DFT results

H-passivated Si(100)-2×1 surface (one H per dimer atom) relative to amorphous SiO2 with 4.1 OH groups per nm², initial uptake of HfCl4 after the inhibitor trimethoxy(propyl)silane (100 Pa; a layer with a one-molecule gap in each cell wherever it stays), precursor partial pressure 10 Pa by transition-state theory on optB88-vdW//r2SCAN+rVV10 (no better than guessing on published processes) (remark: r2SCAN+rVV10 missed its lab check on sticking probabilities; first steps on ideal surfaces, not a film's selectivity; one patch of a glass that a learned potential made; the limits are for a further step that takes 1 s or no time; the slab has a lower form; this approach missed its lab check on selectivity) => lower limit on log10 of the uptake rate on H-terminated Si normalized to that on SiO2 at 150 °C -18.9, lower limit on log10 of the uptake rate on H-terminated Si normalized to that on SiO2 at 250 °C -16.1, lower limit on log10 of the uptake rate on H-terminated Si normalized to that on SiO2 at 350 °C -14.2, upper-bound log10 relative uptake rate on H-passivated Si with respect to SiO2 at 150 °C -12.3, upper-bound log10 relative uptake rate on H-passivated Si with respect to SiO2 at 250 °C -10.8, upper-bound log10 relative uptake rate on H-passivated Si with respect to SiO2 at 350 °C -9.7